| Compound | Space group | Case | Functional | Mean nearest-neighbour distance [angstrom] | Slab thickness between the outermost nuclei [angstrom] | Shortest interatomic distance [angstrom] |
|---|---|---|---|---|---|---|
| cerussite (PbCO3) | Pnma | (001) surface, 8.6 Å film | PBE | 1.545 | 7.389 | 1.272 |
| diruthenium phosphide (Ru2P) | No. 225 | (111) surface plane, t_film = 9.5 Å | r2SCAN | 2.369 | 7.770 | 2.366 |